Calculated properties

formula; case; theory; remark; initial-state O 1s binding energy relative to the average for oxygen in the defect-free film [eV]; initial-state O 1s core-level shift (CLS) from the same atom's binding energy in the pristine structure [eV]
amorphous InGaZnO4 of low density (5.24 g/cm³); "O atom (bonded to 1 Ga and 2 Zn; 2.99 Å from the defect) at an O vacancy holding one H (charge +1; as H on metal; the missing O was bonded to 1 In, 1 Ga and 1 Zn; nearest metals Ga at 1.5 Å, Zn at 2.4 Å, In at 3.3 Å, Zn at 3.4 Å and Zn at 3.4 Å)"; r2SCAN; "not checked against measurements; a learned potential made the glass; without the cell's charged background, about 0.2 eV higher per unit of positive charge; with the core hole its sign may differ"; -0.13; 0.25